First-principles data

Formula & Symmetry & Method & Magnetization M [μ_B/atom] \\
\hline
La$_{4}$O$_{24}$Pb$_{4}$Ti$_{7}$ & P$\bar{4}$3m, no. 215 & r2SCANh & 0.00 \\
KTi2SbO6 & Pmm2 & r2SCAN meta-GGA & 0.00 \\
C$_{36}$Si$_{36}$Zn & P$\bar{3}$m1, no. 164 & HSE06 hybrid DFT & 0.00 \\
AsCsGaSb$_{3}$ & Pnma, no. 62 & r2SCAN+rVV10 & 0.00 \\
cadmium tin nitride & R$\bar{3}$m, no. 166 & r2SCAN+rVV10 & 0.00 \\
CaMgTe$_{2}$ & R$\bar{3}$m, no. 166 & r2SCAN+rVV10 & 0.00 \\
Al2GeSe & Pmc21 & r2SCAN+rVV10 & 0.00 \\
strontium dioxide & Pa$\bar{3}$, no. 205 & r2SCAN+rVV10 & 0.00 \\
B$_{4}$Ru$_{4}$Th & I4$_{1}$/acd, no. 142 & r2SCAN meta-GGA & 0.00 \\
TiSiO4 & Cmcm & HSE06 hybrid DFT & 0.00 \\
Hg$_{2}$SiTe$_{4}$ & I$\bar{4}$, no. 82 & r2SCAN+rVV10 & 0.00 \\
CuHf & P4/nmm, no. 129 & r2SCAN meta-GGA & 0.00 \\